First-principles data

compound, space group, theory, result
ZnSiPBi, Cc, DFT-PBEsol, bulk modulus 64 GPa
Al2Cu5Ca2, P4/mmm, DFT (r2SCAN), density 4.836 g/cm³; mean distance to the nearest neighbour 2.578 Å; lattice constant a 4.376 Å; lattice constant c 8.103 Å; mean distance from the Cu site to its first shell of neighbours 2.687 Å